Calculated properties

LAK ΔSCF on r2SCAN geometries run on amorphous In-Ga-Zn oxide (In:Ga:Zn = 3:1:1), Zn atom (neighbours O at 1.92, 1.98, 2.01 and 2.02 Å; nearest metal Zn at 2.85 Å), defect-free, quenched sample 5 (remark: not checked against measurements; a learned potential made the glass) finished: Zn 2p chemical shift in binding energy, referenced to the average of all Zn sites in the defect-free film = 0.10 eV
r2SCAN ΔSCF run on amorphous ternary oxide containing gallium and zinc in a mole ratio of 1 to 1, Zn atom (neighbours O at 1.87, 1.94 and 1.96 Å; nearest metal Zn at 2.85 Å; 2.32 Å from the defect) at interstitial H (charge +1; as a hydroxyl; nearest metals Zn at 2.3 Å, Zn at 2.3 Å, Ga at 2.4 Å, Zn at 2.5 Å and Ga at 3.0 Å) (remark: not checked against measurements; a learned potential made the glass; without the cell's charged background, about 0.2 eV higher per unit of positive charge) finished: Zn 2p chemical shift in binding energy, referenced to the average of all Zn sites in the defect-free film = 0.91 eV
HSE06 ΔSCF on r2SCAN geometries run on a-InGaZnO (In:Ga:Zn = 2:1:2), Zn atom (neighbours O at 1.89, 1.92, 2.01 and 2.05 Å; nearest metal In at 2.87 Å), defect-free, melt-quenched sample 6 (remark: not checked against measurements; a learned potential made the glass) finished: Zn 2p chemical shift in binding energy, referenced to the average of all Zn sites in the defect-free film = -0.02 eV
LAK ΔSCF on r2SCAN geometries run on amorphous ternary oxide containing gallium and zinc in a mole ratio of 1 to 5, Zn atom (neighbours O at 1.86, 1.95, 1.96 and 2.10 Å; nearest metal Zn at 2.62 Å; 2.49 Å from the defect) at interstitial H (charge +1; as a hydroxyl; nearest metals Zn at 2.4 Å, Zn at 2.5 Å, Zn at 2.6 Å, Zn at 2.8 Å and Zn at 2.8 Å) (remark: not checked against measurements; a learned potential made the glass; without the cell's charged background, about 0.2 eV higher per unit of positive charge) finished: Zn 2p chemical shift in binding energy, referenced to the average of all Zn sites in the defect-free film = -0.38 eV
HSE06 ΔSCF on r2SCAN geometries run on amorphous ternary oxide containing indium and zinc in a mole ratio of 1 to 5, Zn atom (neighbours O at 1.93, 1.94, 1.96 and 2.08 Å; nearest metal Zn at 2.67 Å; 3.89 Å from the defect) at interstitial H (charge +1; as a hydroxyl; nearest metals Zn at 2.4 Å, Zn at 2.5 Å, Zn at 2.5 Å, Zn at 2.6 Å and Zn at 2.6 Å) (remark: not checked against measurements; a learned potential made the glass; includes a lasting rearrangement of the glass; without the cell's charged background, about 0.2 eV higher per unit of positive charge) finished: Zn 2p chemical shift in binding energy, referenced to the average of all Zn sites in the defect-free film = -0.09 eV
HSE06 ΔSCF on r2SCAN geometries run on amorphous In-Ga-Zn oxide (In:Ga:Zn = 5:1:6), Zn atom (neighbours O at 1.91, 1.93, 1.95 and 2.05 Å; nearest metal Ga at 3.00 Å; 3.68 Å from the defect) at interstitial H (charge +1; as a hydroxyl; nearest metals Zn at 2.4 Å, Ga at 2.5 Å, In at 2.7 Å, In at 2.7 Å and In at 3.0 Å) (remark: not checked against measurements; a learned potential made the glass; includes a lasting rearrangement of the glass; without the cell's charged background, about 0.2 eV higher per unit of positive charge) finished: Zn 2p chemical shift in binding energy, referenced to the average of all Zn sites in the defect-free film = -0.28 eV
HSE06 ΔSCF on r2SCAN geometries run on a-InGaZnO (In:Ga:Zn = 1:3:6), metal atom (of those within 4 Å) whose 1s level changes most at an O vacancy (charge +2) (remark: not checked against measurements; a learned potential made the glass; without the cell's charged background, about 0.2 eV higher per unit of positive charge; some sites aren't minima in HSE06; some sites include a lasting rearrangement of the glass) finished: Zn 2p BE shift vs. the defect-free film's Zn mean (average of 24 Zn sites) = 0.71 eV, ΔEB(Zn 2p) relative to the Zn average in the defect-free film (minimum of 24 Zn sites) = -0.56 eV, ΔBE(Zn 2p) relative to the Zn mean in the defect-free film (max of 24 Zn sites) = 1.42 eV, Zn 2p core-level shift (CLS) averaged over the 17 sites with 3 O as bonded neighbours and referenced to the mean Zn binding energy in the defect-free film = 0.89 eV, Zn 2p core-level shift (CLS) averaged over the 7 sites with 4 O as bonded neighbours and referenced to the mean Zn binding energy in the defect-free film = 0.27 eV
HSE06 ΔSCF on r2SCAN geometries run on amorphous ternary oxide containing gallium and zinc in a mole ratio of 2 to 1, metal atom (of those within 4 Å) whose 1s level changes most at an O vacancy (charge +2) (remark: not checked against measurements; a learned potential made the glass; without the cell's charged background, about 0.2 eV higher per unit of positive charge; some sites include a lasting rearrangement of the glass) finished: Zn 2p core-level shift (CLS) averaged over the 7 sites with 3 O as bonded neighbours and referenced to the mean Zn binding energy in the defect-free film = 0.70 eV, Zn 2p core-level shift (CLS) averaged over the 4 sites with 4 O as bonded neighbours and referenced to the mean Zn binding energy in the defect-free film = 0.43 eV
LAK ΔSCF on r2SCAN geometries run on amorphous ternary oxide containing indium and zinc in a mole ratio of 2 to 1, Zn atom (neighbours O at 2.05, 2.10, 2.10 and 2.23 Å; H at 1.70 Å; nearest metal Zn at 2.80 Å; 1.7 Å from the defect) at an O vacancy holding one H (charge -1; as H on metal; the missing O was bonded to 2 In and 1 Zn; nearest metals In at 1.4 Å, In at 2.0 Å, Zn at 3.1 Å, Zn at 3.2 Å and In at 3.7 Å) (remark: not checked against measurements; a learned potential made the glass; metals trap two of the electrons, and in HSE06 such forms are almost never as stable as charge +1; includes a lasting rearrangement of the glass; without the cell's charged background, about 0.2 eV higher per unit of positive charge) finished: Zn 2p chemical shift in binding energy, referenced to the average of all Zn sites in the defect-free film = 0.25 eV
HSE06 ΔSCF on r2SCAN geometries run on a-InGaZnO (In:Ga:Zn = 1:4:1), Zn atom (neighbours O at 1.91, 2.18, 2.34 and 2.38 Å; H at 1.72 Å; nearest metal Ga at 2.97 Å; 1.72 Å from the defect) at an O vacancy holding one H (charge -1; as H on metal; the missing O was bonded to 1 In, 1 Ga and 1 Zn; nearest metals Zn at 2.2 Å, Ga at 2.2 Å, In at 2.5 Å, Ga at 2.8 Å and Zn at 3.1 Å) (remark: not checked against measurements; a learned potential made the glass; it may ionize in a larger cell; metals trap two of the electrons, and in HSE06 such forms are almost never as stable as charge +1; without the cell's charged background, about 0.2 eV higher per unit of positive charge) finished: Zn 2p chemical shift in binding energy, referenced to the average of all Zn sites in the defect-free film = 0.49 eV
HSE06 ΔSCF on r2SCAN geometries run on AlN (aluminum nitride), zinc–carbon defect pair (Zn_Al–C_N), charge 0, atom: Zn with 3 N at 1.96 Å and 1 C at 2.24 Å, part of the defect (remark: such values missed their lab check, which had only other elements; the ground state's spin is unsure) finished: ΔEB(Zn 2p) relative to Zn_Al (q = -1) = 1.43 eV
HSE06 ΔSCF on r2SCAN geometries run on amorphous In-Zn oxide (In:Zn = 1:3), Zn atom (neighbours O at 1.94, 1.98 and 2.00 Å; H at 1.64 Å; nearest metal Zn at 2.74 Å; 1.64 Å from the defect) at an O vacancy holding one H (charge -1; as H on metal; the missing O was bonded to 2 In and 2 Zn; nearest metals Zn at 1.9 Å, In at 1.9 Å, Zn at 2.1 Å, In at 2.4 Å and Zn at 2.7 Å) (remark: not checked against measurements; a learned potential made the glass; it may ionize in a larger cell; metals trap two of the electrons, and in HSE06 such forms are almost never as stable as charge +1; without the cell's charged background, about 0.2 eV higher per unit of positive charge) finished: Zn 2p chemical shift in binding energy, referenced to the average of all Zn sites in the defect-free film = -0.26 eV
r2SCAN ΔSCF run on amorphous Ga-Zn oxide (Ga:Zn = 1:2), Zn atom (neighbours O at 1.89, 1.92, 2.04 and 2.06 Å; nearest metal Zn at 2.51 Å; 1.93 Å from the defect) at an O vacancy (charge +2; the missing O was bonded to 1 Ga and 2 Zn; nearest metals Zn at 1.9 Å, Ga at 2.2 Å, Zn at 2.6 Å, Ga at 3.2 Å and Ga at 3.9 Å) (remark: not checked against measurements; a learned potential made the glass; includes a lasting rearrangement of the glass; without the cell's charged background, about 0.2 eV higher per unit of positive charge) finished: Zn 2p chemical shift in binding energy, referenced to the average of all Zn sites in the defect-free film = 0.57 eV
LAK ΔSCF on r2SCAN geometries run on amorphous In-Ga-Zn oxide (In:Ga:Zn = 1:1:4), Zn atom (neighbours O at 1.88, 2.08 and 2.11 Å; H at 1.63 Å; nearest metal Ga at 2.66 Å; 1.35 Å from the defect) at an O vacancy holding one H (charge -1; as H on metal; the missing O was bonded to 2 Ga and 2 Zn; nearest metals Zn at 1.3 Å, Ga at 1.9 Å, Ga at 2.4 Å, Zn at 2.5 Å and Zn at 2.9 Å) (remark: not checked against measurements; a learned potential made the glass; metals trap two of the electrons, and in HSE06 such forms are almost never as stable as charge +1; without the cell's charged background, about 0.2 eV higher per unit of positive charge) finished: Zn 2p chemical shift in binding energy, referenced to the average of all Zn sites in the defect-free film = 0.48 eV
r2SCAN ΔSCF run on amorphous InGaZnO4, Zn atom (neighbours O at 1.83, 1.86 and 1.91 Å; nearest metal Ga at 2.94 Å; 2.4 Å from the defect) at an O vacancy (charge +2; the missing O was bonded to 4 Zn; nearest metals Zn at 2.3 Å, Zn at 2.4 Å, Zn at 2.4 Å, Zn at 3.3 Å and Zn at 3.4 Å) (remark: not checked against measurements; a learned potential made the glass; without the cell's charged background, about 0.2 eV higher per unit of positive charge) finished: Zn 2p chemical shift in binding energy, referenced to the average of all Zn sites in the defect-free film = 0.47 eV
r2SCAN ΔSCF run on a-InGaZnO (In:Ga:Zn = 2:1:3), metal atom (of those within 4 Å) whose 1s level changes most at an O vacancy (charge +2) (remark: not checked against measurements; a learned potential made the glass; without the cell's charged background, about 0.2 eV higher per unit of positive charge; some sites include a lasting rearrangement of the glass) finished: ΔEB(Zn 2p) relative to the Zn average in the defect-free film (minimum of 17 Zn sites) = -0.53 eV, ΔBE(Zn 2p) relative to the Zn mean in the defect-free film (max of 17 Zn sites) = 1.15 eV, Zn 2p core-level shift (CLS) averaged over the 5 sites with 3 O as bonded neighbours and referenced to the mean Zn binding energy in the defect-free film = 0.72 eV, Zn 2p core-level shift (CLS) averaged over the 11 sites with 4 O as bonded neighbours and referenced to the mean Zn binding energy in the defect-free film = 0.26 eV